Simulation summary

Within DFT-HSE06, the lithium-vacancy pair (Li_Ga–V_O) in monoclinic Ga2O3 (charge +2, spin 1, on the Ga site with 4 O at a mean 1.84 Å and the O site with 3 Ga at a mean 1.91 Å, about Cs symmetry, nucleus: Ga with 4 O at 1.83 to 1.87 Å, 3.31 Å from the atom with the most spin, mean of 2 alike) is found to have a ⁶⁹Ga quadrupole coupling constant of 18.0 MHz, a quadrupole asymmetry parameter of 0.72, an atomic spin population (Voronoi partitioning) of -0.002 electrons, a site-projected net spin of s character (PAW sphere) of -0.001 electrons, a p-orbital spin population in the atom's PAW sphere of -0.002 electrons and a d contribution to the site's PAW-sphere spin magnetisation of 0.001 electrons.

The iron-sulfur pair (Fe_Ga–S_N) in alpha-GaN (charge 0, spin 2, about Cs symmetry, nucleus: Ga with 4 N at 1.91 to 1.97 Å, 3.23 Å from the atom with the most spin, mean of 2 alike) was studied in DFT-HSE06, where its ⁶⁹Ga quadrupole coupling constant equals -10.7 MHz, its quadrupole asymmetry parameter equals 0.83, its atomic spin population (Voronoi partitioning) equals 0.007 electrons, its site-projected net spin of s character (PAW sphere) equals 0.002 electrons, its p-orbital spin population in the atom's PAW sphere equals 0.003 electrons and its d contribution to the site's PAW-sphere spin magnetisation equals 0.003 electrons.